{"formula": "Ti5Si2C3", "sg": "R-3m", "case": "dilute P solute", "xc": "DFT-r2SCAN", "E_sol(P_C) [eV]": 0.21, "solution energy of P on the C site at saturation [eV]": 1.76, "ΔV per P-for-C substitution [Å³]": 10.0}